Calculated properties

According to HSE06 ΔSCF on r²SCAN+rVV10 geometries, a surface Zn atom (bonded to 3 O, and to Cl of the adsorbate; 1.6 Å below the adsorbate-free surface's top heavy atom) beside intact adsorbed TiCl4 on bare amorphous InGaZnO4 (coverage 0.86 per nm²) (remark: its lab check passed, but had no case like this; one small patch, and a learned potential made the glass) has a ΔE_B(Zn 2p3/2) relative to the substrate line of 0.53 eV.

At the HSE06 ΔSCF on r²SCAN+rVV10 geometries level, a surface Zn atom (bonded to 2 F and O, and to Cl of the adsorbate; 1.4 Å below the adsorbate-free surface's top heavy atom) beside reacted HfCl4 (split into Cl3Hf (on F, O and Zn) and Cl (on Zn)) on fluorinated wurtzite ZnO(10-10), with 11.9 F per nm² (surface coverage 0.75 nm⁻²) (remark: its lab check passed, but had no case like this; the surface is metastable, as it has a lower form; other products may be lower) shows a ΔE_B(Zn 2p3/2) relative to the substrate line of 1.27 eV.